Computed values

compound  space group  case  method  remark  result
RbK2NaBr4  P2/m  -  DFT (PBEsol)  without LO-TO splitting  ω_max(Γ) 146 1/cm
powellite (CaMoO4)  -  +1% biaxial strain in the (110) plane, other dimensions held  DFT (PBEsol)  -  frequency of the lowest Γ-point optical mode (negative values denote imaginary frequencies) 104.1 1/cm
D019 WCo3  P6_3/mmc, hexagonal  -  r2SCAN+rVV10  -  total magnetic moment per atom 0.41 μB per atom
strontium calcium silicide (SrCaSi4)  P-3m1, trigonal  -  DFT (PBEsol)  -  V/N 21.8 Å^3/atom